{"compound": "stibnite Sb₂S₃", "space_group": "Pnma", "system": "cobalt at an interstitial site (Coᵢ)", "method": "DFT-HSE06", "remark": "a lower state may be missing; a further charge may be stable; this method missed its lab check", "maximum stable charge state, q_max [e]": 2}